Relaxed structures from a DFT study of the aqueous cleavage of the Al-N bond of Al(OH)2(H2O)-NHAl(OH)2(H2O) (a cluster model of AlN) by HF2⁻ with NH4⁺; 3 further explicit waters, its parts already together

They can include metastable forms and fragments. Learned potentials proposed many of the starting structures.

An intermediate (2 Al, 2 F, 20 H, 2 N and 9 O atoms, singlet), relaxed in B3LYP-D4 in a continuum of water:
35
pbc="F F F"
O 0.569 0.591 -1.835
Al -0.679 1.256 -0.764
O -2.277 1.199 -1.514
O -0.233 2.866 -0.193
N -0.866 0.218 0.816
Al -0.4 -1.658 1.116
O -1.523 -2.174 -0.443
O -0.32 -1.751 -2.801
O 2.692 -0.646 -0.618
F 0.627 -1.186 2.527
F -1.57 -2.462 2.119
N 2.64 0.544 1.935
O -3.825 -0.836 -0.757
O 1.468 3.116 1.855
O 0.978 -2.512 0.363
H 0.898 1.182 -2.527
H -2.358 1.422 -2.452
H -1.105 -2.056 -1.341
H -0.096 3.565 -0.846
H -0.429 0.74 1.581
H 2.155 -1.397 -0.251
H 0.779 -3.044 -0.418
H 2.004 -0.126 -1.1
H 0.812 3.047 1.106
H 3.504 0.514 2.482
H 2.25 1.515 1.933
H -1.871 0.264 1.028
H 1.931 -0.108 2.333
H 2.815 0.222 0.955
H -3.324 -0.021 -1.045
H -4.267 -0.588 0.068
H 0.086 -0.885 -2.525
H 0.936 3.302 2.643
H -2.426 -1.756 -0.503
H 0.426 -2.357 -2.924

An intermediate (2 Al, 2 F, 20 H, 2 N and 9 O atoms, singlet), relaxed in B3LYP-D4 in a continuum of water:
35
pbc="F F F"
O -0.219 -0.917 3.161
Al 0.115 0.472 2.131
O 0.126 2.085 2.848
O 1.708 0.259 1.38
N -1.251 0.366 0.819
Al -0.968 -0.237 -1.068
O 0.777 -1.065 -0.663
O -0.49 -0.638 -2.981
O -1.696 -1.916 -0.817
F -2.465 0.516 -1.665
F 1.969 -1.19 -2.944
N -0.842 -3.081 1.436
O 0.006 1.483 -1.377
O 0.118 3.468 0.471
O 2.454 1.321 -2.498
H 0.43 -1.156 3.837
H -0.631 2.346 3.39
H 3.17 1.397 -1.85
H 2.184 1.059 1.117
H -2.007 -0.223 1.18
H 1.377 -1.179 -1.452
H -0.711 0.074 -3.601
H -2.659 -1.927 -0.904
H -0.652 4.055 0.423
H -1.218 -2.635 0.528
H 0 -3.626 1.225
H -1.678 1.294 0.744
H -0.601 -2.332 2.129
H -1.544 -3.708 1.839
H 0.928 1.45 -1.752
H 1.289 -0.577 0.05
H 0.486 -0.863 -3.128
H 0.095 3.081 1.384
H 0.011 2.196 -0.684
H 2.388 0.348 -2.707

The products' complex (2 Al, 2 F, 20 H, 2 N and 9 O atoms, singlet), relaxed in B3LYP-D4 in a continuum of water:
35
pbc="F F F"
O 1.312 2.412 -2.206
Al 0.566 1.026 -1.372
O -0.614 -0.03 -2.23
O 1.077 0.668 0.306
N 2.07 -0.186 -2.047
Al -1.979 -0.028 2.045
O 1.414 -3.213 -1.226
O -2.686 0.642 0.59
O -0.732 1.117 2.51
F -1.308 -1.589 1.73
F -3.122 -0.273 3.288
N 1.551 -1.789 1.241
O -0.464 3.608 1.487
O -1.134 -2.344 -0.998
O -0.978 2.152 -0.749
H 0.832 3.248 -2.146
H -1.492 0.351 -2.358
H -0.256 0.974 3.339
H 0.499 0.968 1.032
H 1.935 -1.174 -1.806
H -0.753 2.821 -0.052
H 1.486 -4.173 -1.334
H -1.676 1.584 -0.306
H -1.237 -2.124 -0.053
H 2.347 -1.863 1.879
H 1.66 -2.447 0.444
H 2.982 0.084 -1.669
H -0.603 2.749 1.966
H 0.679 -2.011 1.738
H -3.261 0.086 0.046
H 1.449 -0.793 0.853
H -1.2 4.177 1.759
H -0.961 -1.466 -1.446
H 0.44 -3.014 -1.192
H 2.159 -0.149 -3.066

A reactant or product on its own (2 F, 11 H, 1 N and 3 O atoms, singlet), relaxed in B3LYP-D4 in a continuum of water:
17
pbc="F F F"
F 1.853 -0.979 0.688
O -0.264 -1.842 0.047
O -0.133 -2.578 -2.537
O 1.861 1.544 1.301
F -1.949 -0.14 0.328
N -0.869 2.156 0.975
H 0.719 -1.439 0.337
H -1.011 -1.092 0.162
H -0.229 -2.098 -0.916
H 0.135 -1.845 -3.115
H -0.993 -2.862 -2.888
H 1.898 0.578 1.048
H 2.446 1.996 0.675
H -1.262 2.517 1.85
H -1.342 1.237 0.713
H 0.161 1.996 1.094
H -1.023 2.851 0.237
